Formula & Symmetry & System & Functional & Remark & Electron affinity [eV] & expt. \\
\hline
CuPt-ordered InGaAs2 & R3m & (11-20) surface, 8.4 Å film & PBEsol & - & 4.1 & - \\
SiGe(010) & Amm2, no. 38 & H-terminated 5.9 Å slab & PBE & - & 3.3 & - \\
Ta2O5 & Cmmm & (110) surface, 3.7 Å film & PBE & - & 3.9 & Ta2O5 (phase not stated): electron affinity = 3.3 eV \\
GaAlO$_{3}$(0001) & R$\bar{3}$, no. 148 & slab thickness = 17.9 Å & WC & - & 3.1 & - \\
LaSO & Cmce & (110) surface, 8.0 Å film & HSE06@PBE & - & 1.4 & - \\
PbSbS$_{2}$Br(100) & C2/m, no. 12 & slab thickness = 6.8 Å & PBE & - & 4.8 & - \\
GeSb$_{2}$Se$_{4}$ & - & neutral Se vacancy (site 2 of 4) in a sheet, 28-site supercell & LDA & doubtful & 4.9 & - \\
MgScAlO$_{4}$(11$\bar{2}$0) & R3m, no. 160 & slab thickness = 8.2 Å & PBE+D2 & - & 2.1 & - \\
sodium magnesium trifluoride(001) & Pnma, no. 62 & slab thickness = 10.7 Å & PBEsol & - & 2.1 & - \\
InGa4As4Sb & R3m & (11-20) surface, 4.1 Å film & r2SCAN & - & 3.6 & - \\
GaAlN$_{2}$(11$\bar{2}$0) & P3m1, no. 156 & slab thickness = 4.7 Å & PBEsol & - & 3.9 & - \\
GeSb2SeTe3 & R3m & sheet, 1 layer & r2SCAN & - & 4.7 & - \\
HfTiN$_{2}$Cl$_{2}$ & P2$_{1}$/m, no. 11 & free-standing 2D crystal, 1-layer slab & rev-vdW-DF2 & - & 5.4 & - \\
InAl$_{2}$N$_{3}$(11$\bar{2}$0) & P3m1, no. 156 & slab thickness = 6.5 Å & LDA & - & 4.3 & - \\
CaAsTe$_{3}$ & R$\bar{3}$, no. 148 & free-standing 2D crystal, 1-layer slab & LDA & - & 5.1 & - \\
orthorhombic zinc germanium dinitride(100) & Pna2$_{1}$, no. 33 & slab thickness = 10.9 Å & PBEsol & - & 4.4 & - \\
monoclinic caustic soda(110) & - & slab thickness = 9.4 Å & MS2 & - & 1.2 & - \\
ZrS2 & P21/c & (001) surface, 15.6 Å film & HSE06@PBE & - & 4.0 & - \\
CaCl2 & Fm-3m & (111) surface, 3.8 Å film & PW91 & - & 2.5 & - \\
In$_{2}$GaAs$_{2}$Sb(100) & Imm2, no. 44 & slab thickness = 4.3 Å & PBEsol & - & 3.7 & - \\
tetragonal magnesium dihydride(100) & - & slab thickness = 13.5 Å & PBE & - & 2.7 & - \\
ScAlN$_{2}$(110) & P4/mmm, no. 123 & slab thickness = 4.3 Å & SCAN & - & 2.2 & - \\
ZrO2 & Pca21 & (100) surface, 10.5 Å film & PBEsol & - & 3.8 & ZrO2 (phase not stated): electron affinity = 2.4 eV \\
CuPt-ordered In$_{2}$SbAs(11$\bar{2}$0) & - & slab thickness = 8.9 Å & LDA & - & 4.3 & - \\
In3Ga2As5 & Imm2 & (100) surface, 6.3 Å film & PBE0 & - & 4.1 & - \\
Ge$_{3}$Si(11$\bar{2}$0) & P3m1, no. 156 & H-terminated 11.8 Å slab & r2SCAN & - & 3.4 & - \\
MoSeTe & P6$_{3}$mc, no. 186 & free-standing 2D crystal, 1-layer slab & r2SCAN & doubtful & 4.2 & - \\
theta-Al2O3 & C2/m & (001) surface, 11.0 Å film & BLYP & - & 3.6 & Al2O3 (amorphous): electron affinity = 3 eV \\
GeSb$_{2}$Se$_{2}$Te$_{2}$ & R3m, no. 160 & free-standing 2D crystal, 1-layer slab & vdW-DF-cx & doubtful & 4.9 & - \\
PbSnSeTe & R3m & (11-20) surface, 8.9 Å film & PBE0@PBE & - & 3.4 & - \\
MgO & Fm-3m & (110) surface, 10.5 Å film & revTPSS & - & 2.4 & MgO (Fm-3m): electron affinity = 1 eV \\
layered hexagonal aluminium nitride(10$\bar{1}$0) & P6$_{3}$/mmc, no. 194 & slab thickness = 8.6 Å & PBE+D3 & - & 3.0 & AlN (wurtzite, P63mc): electron affinity = 1.9 eV (298 K) \\